First-principles data

Within r2SCAN, an O atom (bonded to 3 In and 1 Zn; 3.74 Å from the defect) at an O vacancy (charge +2; the missing O was bonded to 2 In and 2 Zn; nearest metals Zn at 2.3 Å, In at 2.6 Å, Zn at 2.8 Å, In at 2.8 Å and Ga at 3.1 Å) in amorphous mixed oxide of indium, gallium and zinc in the atomic proportions 5:1:3 (remark: not checked against measurements; a learned potential made the glass; includes a lasting rearrangement of the glass; without the cell's charged background, about 0.2 eV higher per unit of positive charge; with the core hole its sign may differ) is found to have an O 1s XPS binding energy shift (initial-state approximation) referenced to the mean of all O sites in the defect-free film of 0.54 eV and an initial-state ΔBE(O 1s) vs. the same atom without the defect of 0.12 eV. An O atom (bonded to 2 In and 1 Zn; to 2 In, 1 Ga and 1 Zn without the defect; 1.92 Å from the defect) at interstitial H (charge +1; as a hydroxyl; nearest metals Ga at 2.3 Å, Zn at 2.4 Å, Zn at 2.6 Å, In at 2.8 Å and In at 2.8 Å) in amorphous-phase InGaZnO₄ was studied in r2SCAN (remark: not checked against measurements; a learned potential made the glass; includes a lasting rearrangement of the glass; without the cell's charged background, about 0.2 eV higher per unit of positive charge; with the core hole its sign may differ), where its O 1s XPS binding energy shift (initial-state approximation) referenced to the mean of all O sites in the defect-free film equals -0.39 eV and its initial-state ΔBE(O 1s) vs. the same atom without the defect equals -1.08 eV. Within r2SCAN, an O atom (bonded to 2 In and 1 Zn; 3.61 Å from the defect) at interstitial H (charge -1; as H on metal; nearest metals In at 1.8 Å, Ga at 2.2 Å, Ga at 2.7 Å, Zn at 3.1 Å and In at 3.1 Å) in amorphous In-Ga-Zn oxide (In:Ga:Zn = 1:2:1) (remark: not checked against measurements; a learned potential made the glass; usually not the lowest form at this charge; without the cell's charged background, about 0.2 eV higher per unit of positive charge; with the core hole its sign may differ) is found to have an O 1s XPS binding energy shift (initial-state approximation) referenced to the mean of all O sites in the defect-free film of -0.70 eV and an initial-state ΔBE(O 1s) vs. the same atom without the defect of -0.02 eV. Within r2SCAN, an O atom (bonded to 2 In and 1 Ga; 2.91 Å from the defect) at interstitial H (charge -1; as a hydroxyl; nearest metals Zn at 2.4 Å, Zn at 2.6 Å, Ga at 2.7 Å, In at 2.8 Å and In at 2.8 Å) in amorphous In-Ga-Zn oxide (In:Ga:Zn = 4:2:3) (remark: not checked against measurements; a learned potential made the glass; metals trap two of the electrons, and in HSE06 such forms are almost never as stable as charge +1; without the cell's charged background, about 0.2 eV higher per unit of positive charge; with the core hole its sign may differ) is found to have an O 1s XPS binding energy shift (initial-state approximation) referenced to the mean of all O sites in the defect-free film of -0.54 eV and an initial-state ΔBE(O 1s) vs. the same atom without the defect of -0.24 eV. Within r2SCAN, an O atom (bonded to 3 In and 1 Ga; 2.85 Å from the defect) at interstitial H (charge +1; as a hydroxyl; nearest metals In at 2.4 Å, In at 2.5 Å, In at 2.6 Å, Ga at 3.1 Å and In at 3.1 Å) in amorphous mixed oxide of indium, gallium and zinc in the atomic proportions 3:1:1 (remark: not checked against measurements; a learned potential made the glass; without the cell's charged background, about 0.2 eV higher per unit of positive charge; with the core hole its sign may differ) is found to have an O 1s XPS binding energy shift (initial-state approximation) referenced to the mean of all O sites in the defect-free film of -0.08 eV and an initial-state ΔBE(O 1s) vs. the same atom without the defect of 0.12 eV. Within r2SCAN, an O atom (bonded to 3 Ga; 3.96 Å from the defect) at an O vacancy (charge 0; the missing O was bonded to 1 In and 2 Ga; nearest metals Ga at 1.3 Å, Ga at 1.7 Å, In at 2.5 Å, Ga at 3.1 Å and Ga at 3.4 Å) in amorphous In-Ga-Zn oxide (In:Ga:Zn = 1:4:1) (remark: not checked against measurements; a learned potential made the glass; with the core hole its sign may differ) is found to have an O 1s XPS binding energy shift (initial-state approximation) referenced to the mean of all O sites in the defect-free film of -0.41 eV and an initial-state ΔBE(O 1s) vs. the same atom without the defect of -0.07 eV. Within PBEsol on r²SCAN geometries, the model's only O atom bonded to three Al and one W in the amorphous Al2O3 in a stack of amorphous Al2O3 between W(110) electrodes (remark: atoms' shifts narrowly missed their lab check; one small model of the interface; the stack has a lower, rebuilt form; the shift's zero is unsure by a few tenths of an eV) is found to have an initial-state O 1s binding-energy shift (relative to the mean line 3 to 5.5 Å from the metal in the amorphous Al2O3) of -0.33 eV. Within r2SCAN, an O atom (bonded to 3 In; 3.41 Å from the defect) at an O vacancy holding one H (charge +1; as H on metal; the missing O was bonded to 3 In; nearest metals In at 2.1 Å, In at 2.3 Å, In at 2.5 Å, In at 3.1 Å and In at 3.2 Å) in a-InZnO (In:Zn = 5:1) (remark: not checked against measurements; a learned potential made the glass; without the cell's charged background, about 0.2 eV higher per unit of positive charge; with the core hole its sign may differ) is found to have an O 1s XPS binding energy shift (initial-state approximation) referenced to the mean of all O sites in the defect-free film of -0.16 eV and an initial-state ΔBE(O 1s) vs. the same atom without the defect of 0.08 eV. An O atom (bonded to 4 In; 3.60 Å from the defect) at interstitial H (charge +1; as a hydroxyl; nearest metals Ga at 2.5 Å, In at 2.7 Å, Ga at 2.9 Å, Ga at 3.2 Å and In at 3.2 Å) in a-InGaO (In:Ga = 3:1) was studied in r2SCAN (remark: not checked against measurements; a learned potential made the glass; without the cell's charged background, about 0.2 eV higher per unit of positive charge; with the core hole its sign may differ), where its O 1s XPS binding energy shift (initial-state approximation) referenced to the mean of all O sites in the defect-free film equals 0.53 eV and its initial-state ΔBE(O 1s) vs. the same atom without the defect equals 0.12 eV. An O atom (bonded to 2 In, 1 Ga and 1 Zn; 2.48 Å from the defect) at interstitial H (charge +1; as a hydroxyl; nearest metals Zn at 2.2 Å, Ga at 2.5 Å, In at 2.6 Å, In at 2.9 Å and In at 2.9 Å) in amorphous mixed oxide of indium, gallium and zinc in the atomic proportions 3:1:2 was studied in r2SCAN (remark: not checked against measurements; a learned potential made the glass; without the cell's charged background, about 0.2 eV higher per unit of positive charge; with the core hole its sign may differ), where its O 1s XPS binding energy shift (initial-state approximation) referenced to the mean of all O sites in the defect-free film equals 0.33 eV and its initial-state ΔBE(O 1s) vs. the same atom without the defect equals 0.06 eV. Within r2SCAN, an O atom (bonded to 2 In and 2 Ga; 3.97 Å from the defect) at interstitial H (charge -1; as H on metal; nearest metals Ga at 1.6 Å, Ga at 2.0 Å, Ga at 2.8 Å, In at 3.2 Å and In at 3.2 Å) in a-InGaO (In:Ga = 1:1) (remark: not checked against measurements; a learned potential made the glass; usually not the lowest form at this charge; without the cell's charged background, about 0.2 eV higher per unit of positive charge; with the core hole its sign may differ) is found to have an O 1s XPS binding energy shift (initial-state approximation) referenced to the mean of all O sites in the defect-free film of 0.20 eV and an initial-state ΔBE(O 1s) vs. the same atom without the defect of -0.03 eV. Within r2SCAN, an O atom (bonded to 4 Zn; 3.58 Å from the defect) at interstitial H (charge -1; as a hydroxyl; nearest metals Ga at 2.4 Å, Zn at 2.5 Å, Zn at 2.5 Å, Zn at 2.6 Å and Zn at 3.0 Å) in a-GaZnO (Ga:Zn = 1:5) (remark: not checked against measurements; a learned potential made the glass; it may ionize in a larger cell; metals trap two of the electrons, and in HSE06 such forms are almost never as stable as charge +1; includes a lasting rearrangement of the glass; without the cell's charged background, about 0.2 eV higher per unit of positive charge; with the core hole its sign may differ) is found to have an O 1s XPS binding energy shift (initial-state approximation) referenced to the mean of all O sites in the defect-free film of -0.26 eV and an initial-state ΔBE(O 1s) vs. the same atom without the defect of -0.10 eV. An O atom (bonded to 1 In and 2 Ga; 3.31 Å from the defect) at an O vacancy (charge +2; the missing O was bonded to 2 In and 2 Ga; nearest metals Ga at 2.2 Å, In at 2.6 Å, In at 2.7 Å, Ga at 2.7 Å and Ga at 3.4 Å) in a-InGaO (In:Ga = 2:1) was studied in r2SCAN (remark: not checked against measurements; a learned potential made the glass; without the cell's charged background, about 0.2 eV higher per unit of positive charge; with the core hole its sign may differ), where its O 1s XPS binding energy shift (initial-state approximation) referenced to the mean of all O sites in the defect-free film equals -0.54 eV and its initial-state ΔBE(O 1s) vs. the same atom without the defect equals 0.04 eV. An O atom (bonded to 1 In, 1 Ga and 1 Zn; 1.82 Å from the defect) at an O vacancy holding two H (charge +2; as one H on metal and a hydroxyl; the missing O was bonded to 1 In, 1 Ga and 2 Zn; nearest metals Zn at 1.8 Å, Zn at 2.0 Å, Ga at 2.2 Å, In at 2.9 Å and Zn at 3.3 Å) in amorphous mixed oxide of indium, gallium and zinc in the atomic proportions 2:1:2 was studied in r2SCAN (remark: not checked against measurements; a learned potential made the glass; without the cell's charged background, about 0.2 eV higher per unit of positive charge; with the core hole its sign may differ), where its O 1s XPS binding energy shift (initial-state approximation) referenced to the mean of all O sites in the defect-free film equals 0.65 eV and its initial-state ΔBE(O 1s) vs. the same atom without the defect equals 0.24 eV. Within r2SCAN, an O atom (neighbours Ga at 1.84 Å (which has 3 O), Ga at 1.87 Å (4 O), Zn at 1.97 Å (5 O); 2.88 Å from the defect) at an O vacancy holding two H (charge 0; as two H on metals; the missing O was bonded to 1 In, 1 Ga and 1 Zn; nearest metals Ga at 2.2 Å, Zn at 2.2 Å, In at 2.3 Å, Zn at 3.3 Å and Zn at 3.5 Å) in amorphous mixed oxide of indium, gallium and zinc in the atomic proportions 1:3:6 (remark: not checked against measurements; a learned potential made the glass; with the core hole its sign may differ) is found to have an O 1s XPS binding energy shift (initial-state approximation) referenced to the mean of all O sites in the defect-free film of 0.05 eV and an initial-state ΔBE(O 1s) vs. the same atom without the defect of -0.41 eV. An O atom (bonded to 1 Ga and 2 Zn; 3.61 Å from the defect) at an O vacancy (charge +2; the missing O was bonded to 2 Ga and 2 Zn; nearest metals Zn at 1.6 Å, Zn at 2.1 Å, Ga at 2.4 Å, Ga at 2.9 Å and Zn at 3.1 Å) in amorphous Ga-Zn oxide (Ga:Zn = 1:2) was studied in r2SCAN (remark: not checked against measurements; a learned potential made the glass; includes a lasting rearrangement of the glass; without the cell's charged background, about 0.2 eV higher per unit of positive charge; with the core hole its sign may differ), where its O 1s XPS binding energy shift (initial-state approximation) referenced to the mean of all O sites in the defect-free film equals -0.69 eV and its initial-state ΔBE(O 1s) vs. the same atom without the defect equals -0.09 eV. An O atom (bonded to 2 In and 1 Ga; 3.75 Å from the defect) at interstitial H (charge +1; as a hydroxyl; nearest metals In at 2.6 Å, Zn at 2.6 Å, In at 2.7 Å, In at 2.8 Å and Ga at 3.2 Å) in amorphous mixed oxide of indium, gallium and zinc in the atomic proportions 4:1:1 was studied in r2SCAN (remark: not checked against measurements; a learned potential made the glass; without the cell's charged background, about 0.2 eV higher per unit of positive charge; with the core hole its sign may differ), where its O 1s XPS binding energy shift (initial-state approximation) referenced to the mean of all O sites in the defect-free film equals -0.34 eV and its initial-state ΔBE(O 1s) vs. the same atom without the defect equals -0.01 eV. Within r2SCAN, an O atom (bonded to 1 In and 3 Zn; 2.27 Å from the defect) at interstitial H (charge -1; as a hydroxyl; nearest metals Zn at 2.4 Å, Zn at 2.5 Å, In at 2.5 Å, Zn at 2.5 Å and In at 2.9 Å) in amorphous In-Ga-Zn oxide (In:Ga:Zn = 5:1:6) (remark: not checked against measurements; a learned potential made the glass; metals trap two of the electrons, and in HSE06 such forms are almost never as stable as charge +1; includes a lasting rearrangement of the glass; without the cell's charged background, about 0.2 eV higher per unit of positive charge; with the core hole its sign may differ) is found to have an O 1s XPS binding energy shift (initial-state approximation) referenced to the mean of all O sites in the defect-free film of 0.13 eV and an initial-state ΔBE(O 1s) vs. the same atom without the defect of 0.02 eV. An O atom (bonded to 2 In and 2 Zn; 3.30 Å from the defect) at interstitial H (charge -1; as H on metal; nearest metals In at 1.8 Å, Zn at 2.3 Å, Zn at 2.7 Å, Zn at 2.9 Å and Zn at 3.0 Å) in a-InZnO (In:Zn = 1:1) was studied in r2SCAN (remark: not checked against measurements; a learned potential made the glass; usually not the lowest form at this charge; includes a lasting rearrangement of the glass; without the cell's charged background, about 0.2 eV higher per unit of positive charge; with the core hole its sign may differ), where its O 1s XPS binding energy shift (initial-state approximation) referenced to the mean of all O sites in the defect-free film equals 0.02 eV and its initial-state ΔBE(O 1s) vs. the same atom without the defect equals -0.01 eV. Within r2SCAN, an O atom (bonded to 2 In and 2 Zn; 3.45 Å from the defect) at an O vacancy holding two H (charge +2; as one H on metal and a hydroxyl; the missing O was bonded to 1 In, 1 Ga and 2 Zn; nearest metals In at 2.0 Å, Zn at 2.2 Å, Zn at 2.4 Å, Ga at 2.6 Å and Zn at 3.5 Å) in amorphous mixed oxide of indium, gallium and zinc in the atomic proportions 1:1:2 (remark: not checked against measurements; a learned potential made the glass; includes a lasting rearrangement of the glass; without the cell's charged background, about 0.2 eV higher per unit of positive charge; with the core hole its sign may differ) is found to have an O 1s XPS binding energy shift (initial-state approximation) referenced to the mean of all O sites in the defect-free film of 0.12 eV and an initial-state ΔBE(O 1s) vs. the same atom without the defect of 0.02 eV. Within r2SCAN, an O atom (bonded to 3 In; 3.94 Å from the defect) at an O vacancy (charge 0; the missing O was bonded to 4 In; nearest metals In at 1.7 Å, In at 1.9 Å, In at 2.4 Å, In at 2.7 Å and In at 3.6 Å) in amorphous In-Ga-Zn oxide (In:Ga:Zn = 2:1:1) (remark: not checked against measurements; a learned potential made the glass; with the core hole its sign may differ) is found to have an O 1s XPS binding energy shift (initial-state approximation) referenced to the mean of all O sites in the defect-free film of -0.20 eV and an initial-state ΔBE(O 1s) vs. the same atom without the defect of 0.15 eV. Within r2SCAN, an O atom (bonded to 1 In and 2 Zn; 3.35 Å from the defect) at an O vacancy (charge 0; the missing O was bonded to 1 In and 3 Zn; nearest metals Zn at 1.7 Å, In at 1.9 Å, Zn at 1.9 Å, Zn at 2.2 Å and Zn at 3.0 Å) in amorphous In-Zn oxide (In:Zn = 1:3) (remark: not checked against measurements; a learned potential made the glass; it may ionize in a larger cell; with the core hole its sign may differ) is found to have an O 1s XPS binding energy shift (initial-state approximation) referenced to the mean of all O sites in the defect-free film of -0.34 eV and an initial-state ΔBE(O 1s) vs. the same atom without the defect of -0.17 eV. Within r2SCAN, an O atom (bonded to 2 Ga and 1 Zn; 2.50 Å from the defect) at interstitial H (charge -1; as H on metal; nearest metals Ga at 1.5 Å, Ga at 1.8 Å, Ga at 3.0 Å, Ga at 3.1 Å and Ga at 3.2 Å) in a-GaZnO (Ga:Zn = 5:1) (remark: not checked against measurements; a learned potential made the glass; usually not the lowest form at this charge; without the cell's charged background, about 0.2 eV higher per unit of positive charge; with the core hole its sign may differ) is found to have an O 1s XPS binding energy shift (initial-state approximation) referenced to the mean of all O sites in the defect-free film of 0.06 eV and an initial-state ΔBE(O 1s) vs. the same atom without the defect of 0.26 eV. Within r2SCAN, an O atom (of a hydroxyl; neighbours Ga at 1.99 Å (which has 4 O), In at 2.24 Å (6 O), In at 2.25 Å (6 O); H at 0.988 Å; 0.99 Å from the defect) at interstitial H (charge +1; as a hydroxyl; nearest metals In at 2.6 Å, Ga at 2.6 Å, In at 2.7 Å, Ga at 2.7 Å and Ga at 3.0 Å) in amorphous mixed oxide of indium, gallium and zinc in the atomic proportions 2:2:1 (remark: not checked against measurements; a learned potential made the glass; without the cell's charged background, about 0.2 eV higher per unit of positive charge; with the core hole its sign may differ) is found to have an O 1s XPS binding energy shift (initial-state approximation) referenced to the mean of all O sites in the defect-free film of 1.67 eV and an initial-state ΔBE(O 1s) vs. the same atom without the defect of 1.90 eV.